crystal	case	functional	remark	one-third of the trace of the ¹H hyperfine tensor [MHz]	principal hyperfine parameter Aii of ¹H (smallest in magnitude) [MHz]	principal ¹H hyperfine coupling constant of intermediate magnitude [MHz]	principal ¹H hyperfine coupling constant of greatest magnitude [MHz]
In-Ga-Zn oxide (amorphous, 1:1:2 metal atomic ratio)	H atom (neighbours Zn at 1.75 Å (which has 5 O); nearest O at 2.28 and 2.49 Å) with the most spin in its sphere at interstitial H (charge 0; as H on metal; nearest metals Zn at 1.7 Å, Zn at 2.3 Å, In at 2.7 Å, Ga at 2.7 Å and Zn at 3.0 Å)	r²SCAN	a learned potential made the glass; this form is never the stable one in HSE06	1001	998	1001	1004